Computed values

Nb2HfSi6 (niobium hafnium silicide) (C222) / PBE (remark: doubtful: it includes the strain energy of another functional's geometry) / E_f -0.54 eV atom⁻¹
Al1 B3 P4 (Imm2) / PBE+D3(BJ) / volume 16.8 Å³/atom
C3 Pb1 Si2 (P3m1) / PW91 / bulk modulus 148 GPa
zirconium dibromide (Fm-3m) / PBE / volume 25.3 Å³/atom